Simulation summary

Mn$_8$Co$_{13}$Sb$_8$ (space group F$\bar{4}$3m) was studied in r2SCAN meta-GGA, where its volume equals 14 Å³ per atom.
The (10$\bar{1}$0) surface plane of GeSi (space group P$\bar{3}$m1) was studied in r2SCAN meta-GGA, where its work function equals 4.7 eV.
Within r2SCAN meta-GGA, K$_2$AuBi (space group Cmcm) (elements: metals) is found to have an energy of the cheapest swap of two unlike atoms of 0.96 eV.
MgSc2SiO6 (space group P21/c) was studied in r2SCAN meta-GGA, where its shear modulus equals 119 GPa and its Young's modulus equals 298 GPa.
CaIn$_2$S$_4$ (space group Pnma) was studied in r2SCAN+rVV10, where its binding energy of a hydrogen-like donor equals 41.7 meV, its orbital radius of a hydrogen-like donor equals 17.1 Å and its static permittivity that screens a point charge equals 10.1.
Within r2SCAN meta-GGA, Co$_8$Pt$_3$ (space group C2/m) is found to have a bulk modulus of 218 GPa.
Ta$_{22}$TlGa$_5$SnC$_{16}$ (space group R3m) was studied in r2SCAN meta-GGA, where its energy of formation equals -0.6 eV per atom.
Within r2SCAN+rVV10, TiNb$_2$S$_9$ (space group P2$_1$/m) is found to have a barrier to sliding of 2.21 meV/Å² and a barrier to sliding, at the harder gap if there are two of 2.21 meV/Å².
Within r2SCAN+rVV10, Ba$_3$Pb$_2$(BO$_3$)$_3$Br (space group C222$_1$) is found to have a shear modulus of 26 GPa and a Young's modulus of 68 GPa.
Ga23SbB8N32 (space group P1) was studied in HSE06 hybrid DFT, where its energy of formation equals -0.5 eV per atom.
Within r2SCAN meta-GGA, LaPt4Hg (space group F-43m) is found to have a bulk modulus of 166 GPa.
Ba$_8$RuTa$_{15}$O$_{48}$ (space group P312) was studied in r2SCAN meta-GGA, where its bulk modulus equals 97 GPa.
Within r2SCAN+U, Mg$_3$VO$_4$ (space group Pm$\bar{3}$m) is found to have a density of 4.08 g/cm³ and an energy above competing phases of 18 meV/atom.
Within HSE06 hybrid DFT, Mg$_3$In$_2$Cl$_8$ (space group P6$_3$/mmc) is found to have a calculated least direct gap of 3.87 eV.
CaSiP$_2$ (space group I$\bar{4}$2d) was studied in HSEsol, where its calculated band gap equals 2.0 eV.
AlV$_2$O$_4$ (space group Imma) was studied in r2SCAN meta-GGA, where its density equals 4.52 g/cm³, its energy above competing phases equals 16 meV/atom, its cohesive energy equals 6.29 eV/atom and its states at Fermi level equals 0.16 per eV per atom.
NdPaO4 (space group P4/mmm) was studied in r2SCAN meta-GGA, where its density equals 8.91 g/cm³.
Within r2SCAN+U, Mg$_6$NiFeO$_8$ (space group I4/mmm) is found to have a volume of 9 Å³ per atom.
The (310) surface plane of Tl$_2$HfO$_3$ (space group Cmcm) was studied in r2SCAN+rVV10, where its surface energy equals 0.4 J/m².
PbSe (space group Cmcm) was studied in HSE06 hybrid DFT, where its calculated least direct gap equals 1.22 eV and its calculated band gap with spin-orbit coupling equals 0.72 eV. In experiments on PbSe (halite, Fm-3m), the band gap is 0.27 eV. In experiments on PbSe (rocksalt, Fm-3m), the smallest direct gap is 0.29 eV (300 K).
Ga$_2$SbAs (space group I$\bar{4}$2d) was studied in r2SCAN+rVV10, where its density equals 5.51 g/cm³, its energy above competing phases equals 17 meV/atom and its cohesive energy equals 3.29 eV/atom.
CaAl2As2 (space group P63/mmc) was studied in r2SCAN meta-GGA, where its electronic permittivity by r2SCAN equals 9.68.
Ba13Hg2Te13 (space group I4/mmm) was studied in r2SCAN meta-GGA, where its density equals 5.33 g/cm³, its energy above competing phases equals 24 meV/atom and its cohesive energy equals 3.97 eV/atom.
Within r2SCAN meta-GGA, Be$_{27}$S$_{26}$ (space group F$\bar{4}$3m) is found to have an energy of formation of -1.1 eV per atom.